According to r2SCAN molecular dynamics, the recoil ejection of O from the surface of (100) surface of aluminum, initially bare, with 0.8 oxygen atoms added per square nanometer (kick along the outward normal to the O atom, which has 3 O-Al bonds to the surface and is outermost, 1.27 nm² cell at 0 K, one trajectory after a recoil of 9.129 eV) has a potential energy gain after 5.24 fs of 1.11 eV, a potential energy gain after 11.12 fs of 3.44 eV, a potential energy gain after 17.1 fs of 5.21 eV, a potential energy gain after 26.12 fs of 6.27 eV, a potential energy gain after 36.97 fs of 6.87 eV and a potential energy gain after 47.34 fs of 7.30 eV.
According to r2SCAN molecular dynamics, one impact of a neutral 25 eV Ar atom on hydroxylated monoclinic HfO2(-111), with 2.3 terminal OH and 2.3 bridging OH per nm², after adding 6.1 HF per nm² (incident along the normal, aimed at a point 0.1 Å from the highest Hf atom, on a line that passes 1.56 Å from H 0.9 Å above the top and 1.62 Å from H 0.8 Å above the top, slab at 0 K, depths below the host's highest atom, negative above it) (remark: the total energy wasn't well conserved; one trajectory, not a mean) has a potential energy gain after 403.7 fs of 11.56 eV.
According to r2SCAN molecular dynamics, the recoil ejection of OH from the surface of GaN(10-10), with one OH on each top Ga and one H on each top N (kick along the outward normal to the group OH as a whole, which has 1 O-Ga bond to the surface and whose O lies 0.48 Å below the highest atom, 0.99 nm² cell at 0 K, one trajectory after a recoil of 5.243 eV) has a potential energy gain after 7.28 fs of 1.24 eV, a potential energy gain after 15.85 fs of 2.66 eV, a potential energy gain after 26.35 fs of 3.65 eV, a potential energy gain after 39.85 fs of 4.23 eV, a potential energy gain after 57.85 fs of 4.56 eV and a potential energy gain after 78.85 fs of 4.73 eV.
At the r2SCAN molecular dynamics level, one impact of a neutral 35 eV Ar atom on clean W(110) (incident along the normal, aimed at a point 0.1 Å from the middle of the widest gap between the top atoms, on a line that passes 1.57 Å from W at the top and 1.73 Å from W at the top, slab at 0 K, depths below the host's highest atom, negative above it) (remark: one trajectory, not a mean) shows a potential energy gain after 697 fs of 7.04 eV.